Crystal; Space group; Method; Computed band-gap energy [eV]
K2In2Te3; C2/m; an optimally tuned hybrid with spin-orbit coupling; 2.0